DFT results

aqueous [Ag(CN)2]⁻, linear, singlet, ligand bound by 2 C; ligand, in any protonation state: cyanide by ωB97M-V/SMD//B3LYP-D4 with no outer waters → Wiberg bond order between silver and the coordinating carbon of the ligand 0.43
aqueous species Ag(CN)4³⁻, tetrahedral, singlet, ligand bound by 4 C; ligand, in any protonation state: cyanide by ωB97M-V/SMD//B3LYP-D4 with no outer waters → Wiberg bond order between silver and the coordinating carbon of the ligand 0.24
uncharged aqueous species [Ag(CN)(H2O)2], distorted T-shaped, singlet, ligand bound by 1 C; ligand, in any protonation state: cyanide by ωB97M-V/SMD//B3LYP-D4 with no outer waters → Wiberg bond order between silver and the coordinating carbon of the ligand 0.53, smallest WBI between Ag and a coordinated water molecule 0.04, maximum Ag–OH₂ Wiberg bond index 0.13